- hydroxylated anatase TiO₂(001) (4.7 terminal OH nm⁻²), reaction O-Ti(NMe2)3* → O-Ti(NMe2)(NMeCH2)* + HNMe2 (hydrogen transfer between ligands; following O-H* + Ti(NMe2)4 → O-Ti(NMe2)3* + HNMe2; the grafted Ti is bonded to one O of the surface), 1.28 nm² cell: r²SCAN+rVV10 (remark: not checked against measurements; the path ends above the lowest product, and the step's own rise may be far lower; the starting surface has a lower form) energetic span of the reaction path, desorption included (largest rise from any state to a later one) 2.51 eV
- hydroxylated bixbyite In₂O₃(111) surface with a bridging OH density of 3.4 nm⁻², reaction O-H* + SnMe(NMe2)3 → O-SnMe(NMe2)2* + HNMe2 (first ligand exchange), 1.78 nm² cell: HSE06-D3(BJ)//r²SCAN+rVV10 (remark: r2SCAN+rVV10 missed its lab check on barriers; a barrierless path may exist; the path ends above the lowest product, and the step's own rise may be far lower; the saddle may be that of another motion) energetic span of the reaction path, desorption included (largest rise from any state to a later one) 0.83 eV
- fluorine ingress at the Si/Ti-terminated (210) face of TiSi, axes b < c < a, the most weakly bound atom of an adsorbed layer of 5.1 F atoms/nm² (5 per cell), with the others left on the surface, from its most stable site up to 2.15 Å deep to that 2.15 to 4.3 Å deep: r²SCAN+rVV10 on rescaled rev-vdW-DF2 geometries (remark: not checked against measurements) zero-point-exclusive overall barrier height 1.69 eV
- OH-covered a-Ta₂O₅ with 4.7 OH nm⁻², reaction O-Hf(C5H5)(NMe2)2* + H2O → O-Hf(C5H5)(NMe2)(OH)* + HNMe2 (co-reactant's ligand exchange; following O-H* + HfCp(NMe2)3 → O-Hf(C5H5)(NMe2)2* + HNMe2; the grafted Hf is bonded to one O of the surface), 1.27 nm² cell: RPBE//r²SCAN+rVV10 (remark: r2SCAN+rVV10 missed its lab check on barriers; a higher saddle may lie on the way; a lower path may exist; one patch of a glass that a learned potential made; other bonds change too; the barrier may be largely the molecule's release from another site; the path ends above the lowest product, and the step's own rise may be far lower; the starting surface has a lower form) energetic span of the reaction path, desorption included (largest rise from any state to a later one) 0.55 eV
- outward diffusion of N at the Ti(0001) surface, 1.9 N atoms/nm², from its most stable site up to 2.15 Å deep to that on the surface: rev-vdW-DF2 (remark: this method missed its lab check; magnetic, but relaxed without spin) zero-point-exclusive overall barrier height 1.12 eV, shift in activation energy due to zero-point vibrations -0.05 eV, frequency factor at 300 °C 1.1e+13 s⁻¹
- HfF₄ (100), ligand transfer F* + BCl3 → Cl* + BFCl2, which hands Cl to a top Hf atom (originally bonded to 6 F), 1.52 nm² cell: ωB97M-V//r²SCAN+rVV10 (remark: r2SCAN+rVV10 missed its lab check on barriers; a more strongly bound state lies off this path) effective barrier including desorption, defined as the largest rise from any state to a later state 0.28 eV
- outward diffusion of C at the Al-terminated θ-CuAl2(001) surface, 1.4 C atoms/nm², from its most stable site 2.15 to 5 Å deep to that up to 2.15 Å deep: RPBE on rescaled rev-vdW-DF2 geometries (remark: not checked against measurements) zero-point-exclusive overall barrier height 0.53 eV
- α-AlF3(01-12) at its fivefold site, ligand transfer F* + AlCl(CH3)2 → Cl* + AlF(CH3)2, which hands Cl to a top Al atom (originally bonded to 5 F; already with 1 Cl in place of as many F), 1.92 nm² cell: HSE06-D3(BJ)//r²SCAN+rVV10 (remark: r2SCAN+rVV10 missed its lab check on barriers; a lower path may exist; a more strongly bound state lies off this path; other bonds change too; the ligand ends on another atom; the products lie above the transition state; the saddle covers only part of the step; the saddle may be that of another motion) effective barrier including desorption, defined as the largest rise from any state to a later state 2.05 eV
- inward H diffusion at Mo(100), 1.3 H atoms/nm², from its most stable site up to 2.15 Å deep to that 2.15 to 4.3 Å deep: rev-vdW-DF2 (remark: this method missed its lab check) zero-point-exclusive overall barrier height 0.36 eV, shift in activation energy due to zero-point vibrations -0.03 eV, frequency factor at 300 °C 1e+13 s⁻¹
- outward diffusion of N at the stepped Ir(211) surface, the most weakly bound atom of an adsorbed layer of 5.5 N atoms/nm² (4 per cell), with the others left on the surface, from its most stable site up to 2.15 Å deep to that on the surface: BEEF-vdW on rescaled rev-vdW-DF2 geometries (remark: not checked against measurements) zero-point-exclusive overall barrier height 0.36 eV
- sulfur ingress at the Al/Rh-terminated (110) face of RhAl, 1.3 S atoms/nm², from its most stable site on the surface to that 2.15 to 4.3 Å deep: BEEF-vdW on rescaled rev-vdW-DF2 geometries (remark: not checked against measurements; the saddle leads to a state with a displaced host atom) zero-point-exclusive overall barrier height 6.26 eV
- hydroxylated α-Al₂O₃(0001) surface (15.3 bridging OH nm⁻²), reaction O-H* + CoCp(CO)2 → O-Co(CO)2* + CpH (first ligand exchange), 1.37 nm² cell: rev-vdW-DF2//r²SCAN+rVV10 (remark: r2SCAN+rVV10 missed its lab check on barriers; includes a rearrangement after desorption) energetic span of the reaction path, desorption included (largest rise from any state to a later one) 2.52 eV
- hydroxylated monoclinic ZrO₂(001), with 7.5 bridging OH per nm², reaction O-Zr(NMe2)3* + H2O → O-Zr(NMe2)2(OH)* + HNMe2 (co-reactant's ligand exchange; following O-H* + Zr(NMe2)4 → O-Zr(NMe2)3* + HNMe2; the grafted Zr is bonded to two O and one OH of the surface), 1.07 nm² cell: r²SCAN+rVV10 (remark: this method missed its lab check on barriers; a higher saddle may lie on the way; a lower path may exist; the barrier may be largely the molecule's release from another site; the path ends above the lowest product, and the step's own rise may be far lower) overall barrier for reaction and desorption, taken as the largest uphill energy difference from any earlier to any later state 1.04 eV
- MgF₂ (110), ligand transfer F* + GeCl4 → Cl* + GeFCl3, which hands Cl to a top Mg atom (originally bonded to 5 F), 1.58 nm² cell: HSE06-D3(BJ)//r²SCAN+rVV10 (remark: r2SCAN+rVV10 missed its lab check on barriers; the ligand ends on another atom; the products lie above the transition state; the saddle covers only part of the step) effective barrier including desorption, defined as the largest rise from any state to a later state 1.24 eV
- α-cristobalite SiO₂(101) with a single-silanol density of 4.9 nm⁻², reaction O-Al(NMe2)2* + NH3 → O-Al(NH2)(NMe2)* + HNMe2 (co-reactant's ligand exchange; following O-H* + Al(NMe2)3 → O-Al(NMe2)2* + HNMe2; the grafted Al is bonded to one O and one OH of the surface), 1.63 nm² cell: rev-vdW-DF2//r²SCAN+rVV10 (remark: r2SCAN+rVV10 missed its lab check on barriers; a higher saddle may lie on the way; the path ends above the lowest product, and the step's own rise may be far lower; the saddle covers only a later part of the step) overall barrier for reaction and desorption, taken as the largest uphill energy difference from any earlier to any later state 1.79 eV
- inward diffusion of B at the Co/Si-terminated CoSi2(110) surface, 1.2 B atoms/nm², from its most stable site on the surface to that up to 2.15 Å deep: r²SCAN+rVV10 on rescaled rev-vdW-DF2 geometries (remark: not checked against measurements) zero-point-exclusive overall barrier height 0.56 eV